Computed values

| Compound | System | Method | Remark | Log10 of the reaction probability per collision from the gas (300 °C, if the layer doesn't block it) |
|---|---|---|---|---|
| elementary step HCOOH* → HCOO* + H* on N(CH3)2-covered Mo(110) with 2.7 preadsorbed N(CH3)2 per nm² | A = 1.12 nm² | harmonic transition-state theory on RPBE//rev-vdW-DF2 | any barrier to entering the layer is left out | -3.0 |
| splitting of surface-bound HI into hydrogen and iodine adatoms on the (0001) face of ruthenium already carrying 6.9 CH3 per square nanometer | A = 1.02 nm² | harmonic transition-state theory on RPBE//rev-vdW-DF2 | the saddle has no imaginary mode on a rigid slab; any barrier to entering the layer is left out; the saddle is mainly another motion than the bond's breaking | -10.5 |
| Ir(acac)3* ⟶ Ir(CH3C(O)CC(CH3)O)(acac)2* + H* over Ir(111) at a precoverage of 3.7 CO nm⁻² | 1.61 nm² cell, acac: acetylacetonate | harmonic transition-state theory on RPBE//rev-vdW-DF2 | any barrier to entering the layer is left out; may be too fast, as any rise to the separated fragments isn't counted | -39.3 |